According to r2SCAN meta-GGA, Sr<sub>3</sub>Zn<sub>4</sub>Al<sub>4</sub> [I-43m] has a partial DOS of Sr 4d states at E<sub>F</sub> per eV and Sr atom of 0.52, a partial DOS of Zn 3d states at E<sub>F</sub> per eV and Zn atom of 0.012 and a partial DOS of Al 3p states at E<sub>F</sub> per eV and Al atom of 0.35.
According to r²SCAN+U, YMn7O12 [No. 204] has a partial DOS of Y 4d states at E<sub>F</sub> per eV and Y atom of 0.018, a partial DOS of Mn 3d states at E<sub>F</sub> per eV and Mn atom of 0.22 and a partial DOS of O 2p states at E<sub>F</sub> per eV and O atom of 0.10.
According to r2SCAN meta-GGA, MgPdAgZn [F-43m] has a partial DOS of Pd 4d states at E<sub>F</sub> per eV and Pd atom of 0.17, a partial DOS of Ag 4d states at E<sub>F</sub> per eV and Ag atom of 0.038 and a partial DOS of Zn 3d states at E<sub>F</sub> per eV and Zn atom of 0.005.
At the r2SCAN meta-GGA level, CrNi<sub>2</sub> [Cmcm] shows a partial DOS of Cr 3d states at E<sub>F</sub> per eV and Cr atom of 1.19 and a partial DOS of Ni 3d states at E<sub>F</sub> per eV and Ni atom of 1.04.
According to r2SCAN meta-GGA, AuIn<sub>4</sub> [Ccce] has a partial DOS of Au 5d states at E<sub>F</sub> per eV and Au atom of 0.061, a partial DOS of In 5s states at E<sub>F</sub> per eV and In atom of 0.098 and a partial DOS of In 5p states at E<sub>F</sub> per eV and In atom of 0.35.
At the r²SCAN+rVV10 level, IrBi4 [No. 166] shows a partial DOS of Ir 5d states at E<sub>F</sub> per eV and Ir atom of 0.20, a partial DOS of Bi 6s states at E<sub>F</sub> per eV and Bi atom of 0.014 and a partial DOS of Bi 6p states at E<sub>F</sub> per eV and Bi atom of 0.22.
At the r2SCAN meta-GGA level, Nb<sub>2</sub>WMo<sub>2</sub> [Cmcm] shows a partial DOS of Nb 4d states at E<sub>F</sub> per eV and Nb atom of 0.35, a partial DOS of W 5d states at E<sub>F</sub> per eV and W atom of 0.42 and a partial DOS of Mo 4d states at E<sub>F</sub> per eV and Mo atom of 0.48.
According to r2SCAN meta-GGA, CaScP [I4/mmm] has a partial DOS of Ca 3d states at E<sub>F</sub> per eV and Ca atom of 0.46, a partial DOS of Sc 3d states at E<sub>F</sub> per eV and Sc atom of 0.82 and a partial DOS of P 3p states at E<sub>F</sub> per eV and P atom of 0.044.
According to r2SCAN meta-GGA, Y<sub>4</sub>TaN<sub>5</sub> [I4] has a partial DOS of Y 4d states at E<sub>F</sub> per eV and Y atom of 0.31, a partial DOS of Ta 5d states at E<sub>F</sub> per eV and Ta atom of 0.52 and a partial DOS of N 2p states at E<sub>F</sub> per eV and N atom of 0.076.
At the r2SCAN meta-GGA level, CaNiRu [Imma] shows a partial DOS of Ca 3d states at E<sub>F</sub> per eV and Ca atom of 0.16, a partial DOS of Ni 3d states at E<sub>F</sub> per eV and Ni atom of 0.82 and a partial DOS of Ru 4d states at E<sub>F</sub> per eV and Ru atom of 1.17.
According to r2SCAN meta-GGA, Ba<sub>3</sub>Au<sub>4</sub>In<sub>4</sub> [I-43m] has a partial DOS of Ba 5d states at E<sub>F</sub> per eV and Ba atom of 1.37, a partial DOS of Au 5d states at E<sub>F</sub> per eV and Au atom of 0.11, a partial DOS of In 5s states at E<sub>F</sub> per eV and In atom of 0.068 and a partial DOS of In 5p states at E<sub>F</sub> per eV and In atom of 1.12.
At the r2SCAN meta-GGA level, Sc<sub>3</sub>FeGa<sub>3</sub>Ge<sub>2</sub> [P-62m] shows a partial DOS of Sc 3d states at E<sub>F</sub> per eV and Sc atom of 0.36, a partial DOS of Fe 3d states at E<sub>F</sub> per eV and Fe atom of 0.61, a partial DOS of Ga 4s states at E<sub>F</sub> per eV and Ga atom of 0.012, a partial DOS of Ga 4p states at E<sub>F</sub> per eV and Ga atom of 0.067, a partial DOS of Ge 4s states at E<sub>F</sub> per eV and Ge atom of 0.003 and a partial DOS of Ge 4p states at E<sub>F</sub> per eV and Ge atom of 0.054.